According to r2SCAN with HSE06 band edges, Y on Ge's site in α-quartz GeO2 in P3121 (remark: not converged with the cell's size; less sure for a partly filled d or f shell; the host's gap may be too narrow; the carriers probably lie mostly on the host's atoms; this method missed its lab check) has a transition level above valence band (+3/+1) of 1.42 eV and a transition level below conduction band (+3/+1) of 4.07 eV.

According to r2SCAN, Lu-doped polar orthorhombic ZrO<sub>2</sub> (Pca2₁) with Lu on 6.25% of cation sites and charge-compensating vacancies on 1.56% of O sites (fully relaxed, single Zr<sub>30</sub>Lu<sub>2</sub>O<sub>63</sub> SQS) (remark: not checked against measurements) has a Hill bulk modulus of 203 GPa and a Hill shear modulus of 99 GPa.

According to optB88-vdW on rev-vdW-DF2 geometries, an ordered monolayer of the phosphonic acid C12H27O3P (R-PO(OH)2 → RPO3* + H2, R = dodecyl) on bare Cu(100) surface (packing density 4.51 molecules/nm², 2 per supercell) (remark: this kind of calculation missed its lab check; such changes were mostly too negative; noisy by about 0.05 eV) has a change in work function on coating of 0.00 eV.

At the r2SCAN+rVV10 level, a full inhibitor layer of acetylacetone (enol) (bound by Hacac + NH2* → C5H7O2* + NH3) on amorphous Si<sub>3</sub>N<sub>4</sub> with surface densities of 4.3 NH<sub>2</sub> and 4.3 NH per nm² (surface cell area 1.16 nm², 3.4 molecules nm⁻²) (remark: one patch of a glass that a learned potential made; the slab has a lower form; this layer may not form) shows a mean length of the O-Si bonds to the surface of 1.68 Å, a mean Bader charge of a molecule's largest adsorbed fragment of -0.87 e and a change in the cell's dipole moment from the uninhibited surface (positive if its positive end points outward) of -0.37 e Å.

According to binary-encounter-Bethe (BEB) theory on Hartree-Fock orbitals with an ωB97M-V threshold, gaseous C2H5F (name: fluoroethane) (remark: not checked against measurements; its ionization threshold is unsure) has an electron energy at the peak of the ionization cross section of 90 eV.

According to HSE06 on r2SCAN geometries, an O vacancy (charge +1; the missing O was bonded to 3 Ga; nearest metals Ga at 1.8 Å, Ga at 2.2 Å, Ga at 2.2 Å, Ga at 2.7 Å and Ga at 3.4 Å) in amorphous In-Ga-O with In:Ga = 1:5 (remark: not checked against measurements; a learned potential made the glass; this form is never the stable one in HSE06) has a standard deviation of the whole ESR pattern from In, Ga and H hyperfine splittings of 129.9 mT, a standard deviation of the whole ESR pattern from In, Ga and H hyperfine splittings (without the nucleus that adds most) of 16.1 mT and a participation ratio of the spin (as a share of a cell of about 180 atoms) of 0.023.

At the B3LYP-D4/C-PCM with 12 explicit outer waters level, the neutral complex [Cu(C<sub>5</sub>HF<sub>6</sub>O<sub>2</sub>)(H<sub>2</sub>O)<sub>2</sub>] in water (tetrahedral, singlet, ligand bound by 2 carbonyl O; ligand, in any protonation state: hexafluoroacetylacetonate) shows a mean bond length from Cu to the ligand's carbonyl O of 2.077 Å, a mean bond length from Cu to water of 2.146 Å, a number of hydrogen bonds donated to the outer waters of 3 and a number of hydrogen bonds accepted from the outer waters of 4.

According to r2SCAN+rVV10, Si-doped wurtzite Al<sub>0.75</sub>Sc<sub>0.25</sub>N with Si on 6.25% of cation sites and charge-compensating vacancies on 2.08% of cation sites ((0001) film, equibiaxial strain +3%, one SQS realization, cell contents Al<sub>32</sub>Sc<sub>12</sub>Si<sub>3</sub>N<sub>48</sub>) (remark: not checked against measurements) has a longitudinal sound speed along c at open circuit of 8.66 km/s.